Computed values

Sr2NiRuO6 (P4/mnc, no. 128); r²SCAN+U; zz component of the Sr electric-field-gradient tensor in its principal axis system: 4.37 ×10²¹ V/m²; strontium electric field gradient (EFG) asymmetry parameter: 0.17; magnitude of e²qQ/h at the Sr site: 32.2 MHz; highest pure quadrupole resonance frequency of strontium: 5.36 MHz; zz component of the Ni electric-field-gradient tensor in its principal axis system: 0.83 ×10²¹ V/m²; nickel electric field gradient (EFG) asymmetry parameter: 0.00
CoMn5S8 (F-43m, no. 216); DFT-r2SCAN; position of the reflectivity dip: 450 nm; dip reflectance: 29 %
TiNiB3 (Cmcm, no. 63); DFT-r2SCAN; net spin moment: 0.1 μB/atom
AsTeCl (P3m1); r²SCAN+rVV10; energy spacing of the two uppermost valence bands: 0.93 eV
Sc3CuGa3Ge2 (P-62m, no. 189); DFT-r2SCAN; optical absorption per unit volume of a small spherical particle in water between 400 and 700 nm: 12 μm²/μm³; optical absorption per unit volume of a small spherical particle in water between 700 and 1350 nm: 3.9 μm²/μm³
Ca3GaAs3 (Pnma, no. 62); DFT-r2SCAN; zz component of the Ga electric-field-gradient tensor in its principal axis system: 1.30 ×10²¹ V/m²; gallium electric field gradient (EFG) asymmetry parameter: 0.81; magnitude of e²qQ/h at the Ga site: 5.39 MHz; highest pure quadrupole resonance frequency of gallium: 2.98 MHz
RaCN2 (R-3m, no. 166); r²SCAN shifted to the HSE06 gap; long-wavelength index of refraction: 1.78; electronic dielectric constant: 3.15; n(589 nm): 1.81; birefringence in the long-wavelength limit: 0.403; birefringence value (Δn) at λ = 589 nm: 0.441; Abbe coefficient: 32
RbAg2ReCl8 (P-1, no. 2); r²SCAN+rVV10; heat of formation: -1.0 eV/atom
Ca7NbSi4O17F (Pc, no. 7); DFT-r2SCAN; occupation n_4d per Nb atom: 2.5; centre of gravity of the occupied Nb 4d states with respect to the top of the valence band: -3.33 eV; occupation n_3p per Si atom: 0.9; centre of gravity of the occupied Si 3p states with respect to the top of the valence band: -3.64 eV; occupation n_2p per O atom: 5.2; centre of gravity of the occupied O 2p states with respect to the top of the valence band: -2.04 eV
PdRuTe4 (P21/c, no. 14); DFT-r2SCAN; occupation n_5p per Te atom: 4.0; barycentre of the filled part of the Te 5p band referenced to the Fermi energy: -4.00 eV
C2H14N2O16P4Sc2 (P2/c); r²SCAN+rVV10; m*_DOS (electrons): 14 m0; CB effective density of states at room temperature: 1.2e+21 cm⁻³; energy separation to the next conduction band: 0.00 eV; hole effective mass mp*: 9.0 m0; density of states effective mass of holes: 13 m0; effective density of states at the valence band edge at room temperature: 1.2e+21 cm⁻³
SrCeEuNbO6 (P-1); r²SCAN+U; mean Bader basin volume V_Bader of Sr: 16.6 Å³; mean Bader basin volume V_Bader of Ce: 17.4 Å³; mean Bader basin volume V_Bader of Eu: 17.9 Å³; mean Bader basin volume V_Bader of Nb: 9.1 Å³; mean Bader basin volume V_Bader of O: 14.4 Å³
NiCu2Al3 (Cmmm, no. 65); DFT-r2SCAN; ε2 at 3 eV excluding the intraband (Drude) term: 14; ε2 at 5 eV excluding the intraband (Drude) term: 8.6
Y3RuRh2 (Cmmm, no. 65); DFT-r2SCAN; L*: 72; a* coordinate in CIELAB color space: 2; b*: 9; C* value in CIELAB color space: 9
CoRe2O8·4H2O (P-1, no. 2); r²SCAN+U+rVV10; shear modulus: 11.4 GPa; Young's modulus E: 29.3 GPa; Poisson ratio (ν): 0.28; ρ: 4.16 g/cm³; bulk modulus B: 19.1 GPa; universal anisotropy index A^U: 2.3; vs experiment: Co(ReO4)2(H2O)4 (phase not stated): density = 3.9 g/cm³
LaNiO2(O2) (P-1, no. 2); r²SCAN+U; Néel transition temperature: 16 K; mean-field critical temperature: 21 K; Weiss constant θ: -17 K; width of the magnon spectrum: 14 meV; spin-wave velocity vsw (maximum): 5.7 km s⁻¹; smallest spin wave velocity: 3.6 km s⁻¹
Tl2HgGeCl6 (P-1); r²SCAN+rVV10; heat of formation: -1.0 eV/atom
CuPdPtS4 (Imma, no. 74); DFT-r2SCAN; average Bader charge of Cu: 0.60 e; average Bader charge of Pd: 0.55 e; average Bader charge of Pt: 0.56 e; average Bader charge of S: -0.43 e
In2UBr2Cl4 (C2/m, no. 12); r²SCAN+U; Js: 0.074 T
PdAu3Zn6 (P21/m, no. 11); DFT-r2SCAN; V/N: 15 Å³ per atom
Y2Ni3RuSi4 (P-4m2); DFT-r2SCAN; heat of formation: -0.9 eV/atom
Mg4NiIrIn2 (P-6m2, no. 187); DFT-r2SCAN; occupation n_5p per In atom: 2.9; barycentre of the filled part of the In 5p band referenced to the Fermi energy: -2.81 eV
ordered Ba1.5Sr0.5ZnWO6 (R3m, no. 160); DFT-HSE06; theoretical fundamental gap including spin–orbit effects: 4.44 eV
BaAg2BiSb (P4/nmm, no. 129); r²SCAN+rVV10; position of the reflectivity dip: 720 nm; dip reflectance: 32 %